Calculated properties

According to RPBE, the Fe solute–vacancy exchange jump into a neighboring Mo site of Mo (Im-3m, #229) (migration path of 2.73 Å, initial-to-final site vector (0.5, 0.5, 0.5) in crystal coordinates) (remark: not checked against measurements) has a migration barrier of 0.76 eV.
At the transition-state theory on PBE0-D3(BJ) on r2SCAN+rVV10 geometries level, one Ar atom in amorphous silicon oxycarbide with 9% C and no H (modelled as Si42C10O64) (remark: not checked against measurements; the glass is a bond-switching model; uncertain by an order of magnitude or more; a real film may be far more permeable; in some cells the top is approximate, as no saddle converged) shows a log10 of the permeation coefficient in mol/(m·s·Pa) (low-pressure limit, 200 °C, median of 5 cells) of -23.9, a log10 of the permeation coefficient in mol/(m·s·Pa) (low-pressure limit, 400 °C, median of 5 cells) of -21.0 and a log10 of the permeation coefficient in mol/(m·s·Pa) (low-pressure limit, 900 °C, median of 5 cells) of -18.0.
According to transition-state theory on HSE06-D3(BJ)//r2SCAN+rVV10, the reaction [C2H3O2]* + Ru(dmpd)2 → dmpd* + [C2H3O2]Ru(dmpd) (Ru(dmpd)2 = bis(2,4-dimethylpentadienyl)ruthenium) at a full inhibitor layer of acetic acid (bound by AcOH + OH* → C2H3O2* + H2O; 0.7 per nm²) on methylated amorphous SiO2 with 2.8 × 10¹⁴ Si-CH3/cm² and 1.4 × 10¹⁴ OH/cm² (SiOCH model) (1.45 nm² periodic slab, gas held at 10 Pa) (remark: not checked against measurements; a higher saddle may lie on the way; a spectator ligand has slipped on or left its metal; from a constrained structure, not a true saddle; one patch of a glass that a learned potential made; the by-product is still bonded; the slab may have a lower form; with estimated vibrations) has a lg(r_net / s⁻¹) per site, competing pathways excluded, T = 150 °C of -40.3, a lg(r_net / s⁻¹) per site, competing pathways excluded, T = 250 °C of -32.8 and a lg(r_net / s⁻¹) per site, competing pathways excluded, T = 350 °C of -27.6.
According to scalar-relativistic r2SCAN, a pair of neutral Si and Y atoms in vacuum (projectile: Y, target: Si at rest, energy: lab frame, scattering: classical, potential: repulsive part, state: lowest found) (remark: not checked against measurements) has a nuclear stopping cross section at 417 eV of 597 eV Å², a nuclear stopping cross section at 1250 eV of 1030 eV Å², a nuclear stopping cross section at 4166 eV of 1630 eV Å² and a nuclear stopping cross section at 12497 eV of 2300 eV Å².
According to LAK with a full core hole on r2SCAN geometries, an O atom (of a hydroxyl; neighbours Zn at 1.94 Å (which has 4 O), Zn at 1.97 Å (4 O), Zn at 2.09 Å (4 O); H at 1.015 Å; 1.02 Å from the defect) at interstitial H (charge +1; as a hydroxyl; nearest metals Zn at 2.4 Å, Zn at 2.5 Å, Zn at 2.5 Å, Zn at 2.5 Å and In at 2.6 Å) in amorphous In-Zn mixed oxide with a molar In-to-Zn ratio of 1:3 (remark: such values missed their lab check; a learned potential made the glass) has an O K-edge XANES onset shift (same atom, with defect minus without) of 1.91 eV and a shift of the intensity-weighted mean energy of the O K-edge absorption vs. the same atom with the defect absent of 1.23 eV.
At the HSE06 + one-dimensional multiphonon theory level, N on Si's site in diamond cubic Si (Fd-3m) (net spin 1 μB at charge 0 and 0 μB at charge -1) (remark: such values missed their lab check badly, and real capture can be far faster) shows a direct multiphonon electron capture cross-section at 300 K, charge state 0 of 5.5e-14 cm², a direct multiphonon electron capture cross-section at 150 K, charge state 0 of 8.9e-14 cm², a direct multiphonon electron capture cross-section at 450 K, charge state 0 of 4e-14 cm², a nonradiative electron capture coefficient at 300 K, direct multiphonon emission, for a center initially in charge state 0 of 1.1e-06 cm³/s and a thermal activation energy of σn near 300 K, electron capture at q = 0 of -0.02 eV.
According to RPBE on r2SCAN+rVV10 geometries, K adatom on a free-standing 1T-HfS2 monolayer containing a single top-layer S vacancy (remark: not checked against measurements) has a through-layer migration barrier for an atom landing on the upper face, relative to its landing site of 4.51 eV and a penetration barrier from below, relative to the landing site of 4.52 eV.
At the CCSD(T)//PBE0-D3(BJ) level, the gas-phase reaction SiHMe(OEt)2 → SiMe(OEt)2 + H shows an enthalpy of bond dissociation at 298 K of 402.2 kJ/mol.